Simulation summary

formula; symmetry; functional; result
Al₂Si₂O₅(OH)₄; Cc; r²SCAN+rVV10; "electron effective mass in a direction tilted 23 degrees from the a axis 0.50 m_0; electron mass transverse to that direction 0.48 m_0"
Cu₃AsS; P2₁/m; r2SCAN; "absorption cross section per unit volume of a small sphere in water from 400 to 700 nm 34 μm²/μm³; absorption cross section per unit volume of a small sphere in water from 700 to 1350 nm 7.5 μm²/μm³"